Computed values

Within DFT (r2SCAN), Ni₃Pd (space group C2/m) is found to have a cell volume per atom of 11.8 A^3/atom.

FeCoB₈ (space group Pmn2₁) was studied in DFT (r2SCAN), where its cell volume per atom equals 7.2 A^3/atom.

Cu24Ge7Te (space group Imm2) was studied in DFT (r2SCAN), where its cell volume per atom equals 12.7 A^3/atom.

Co₂Ni₈Ge (space group C2/m) was studied in DFT (r2SCAN), where its cell volume per atom equals 10.8 A^3/atom.